Computed values

Formula & Symmetry & Case & Theory & Computed HOMO-LUMO gap [eV] \\
\hline
kesterite Cu2ZnSnSe4 & I-4 & - & r2SCAN+rVV10 & 0.086 \\
BaOsTeO6 & P312 & neutral O vacancy, 27-atom cell & PBEsol & 0.175 \\